DFT results

Task: estimate the r²SCAN result for I_Se (next to 4 Mg) in ordered Mg0.4Hg0.2Zn0.4Se (space group I-4m2, No. 119) (substituted fraction x = 1/25).
Answer: substitution energy 1.79 eV

Q: What does r²SCAN give for FeCo2Ni5 intermetallic (space group Cmmm, No. 65)?
A: The energy of formation is -0.04 eV/atom.

Q: What does PBEsol give for the (11-20) surface plane of francium osmium fluoride (FrOsF6) (space group R-3, No. 148) (12.1 Å thin film)?
A: The largest spin moment on one atom is 1.586 μB.

Task: estimate the rVV10 result for a sheet of ThOHCl (space group R-3m) (3 layers).
Answer: ionization energy 7.79 eV

Task: estimate the r²SCAN result for Ta_Zn in kesterite-type copper zinc tin sulphide (substituted fraction x = 1/5).
Answer: lattice constant a 5.417 Å, lattice constant c 11.02 Å, mean distance from the doped site to its 4 nearest neighbours 2.316 Å and change in volume per atom 1.953 %

Task: estimate the MS-B86bl result for a freestanding sheet of SnGeS3 (space group P21/c, No. 14) (thickness 1 layer).
Answer: electron affinity 3.41 eV

Q: What does r2SCAN+rVV10 give for the (101) surface plane of Nb5VW4 intermetallic (space group P4/mmm, No. 123) (6.3 Å thin film)?
A: The work function is 3.89 eV.

Task: estimate the HISS result for the (001) surface of Ca3InN3 (space group Cmcm) (12.5 Å film).
Answer: computed smallest direct gap 1.522 eV

Q: What does HISS give for ordered MgGa0.5Al1.5O4 (space group R3m, No. 160)?
A: The computed widest gap near the Fermi level is 6.806 eV and the computed gap between filled and empty levels is 6.806 eV.

Q: What does WC give for a slab cut parallel to the (101) plane of Ti3RuZn2 intermetallic (t_film ≈ 9 Å, surface ∥ parent {310}_cubic, outermost Ti → Zr) (remark: doubtful)?
A: The work function is 3.11 eV.

Q: What does HSE06 give for S substituting for O (site 1 of 4) in YIrO4 (space group P21/c) (1 in 32)?
A: The density of states within about 0.4 eV of the Fermi level is 0.202 states/eV per atom.

Q: What does HSE06 give for the (101) surface plane of Ba5Sr4Mg intermetallic (space group P4/mmm, No. 123) (12.9 Å thin film)?
A: The density of states within about 0.2 eV of the Fermi level is 1.185 states/eV per atom.

Task: estimate the HISS result for the (010) surface plane of cadmium mercury telluride (Cd2HgTe3) (space group Cc, No. 9) (13.8 Å thin film).
Answer: computed smallest direct gap 1.853 eV

Q: What does HSE06 give for chalcopyrite zinc tin diphosphide?
A: The lattice constant a is 5.669 Å and the lattice constant c is 11.35 Å.
Measurements on ZnSnP2 (I-42d) find a = 5.651, c = 11.302 Å (chalcopyrite, ordered, X-ray diffraction).

Task: estimate the PBEsol result for the (001) surface plane of mercury lead bromide (HgPb2Br4) (space group C2/m, No. 12) (14.4 Å thin film).
Answer: electron affinity 4.31 eV

Q: What does r²SCAN give for the (110) surface plane of calcium gallium silicide (Ca3Ga4Si2) (space group C2/m, No. 12) (7.8 Å thin film)?
A: The mean distance to the nearest neighbour is 2.632 Å, the distance between the film's outermost nuclei is 6.873 Å and the shortest distance between two atoms is 2.360 Å.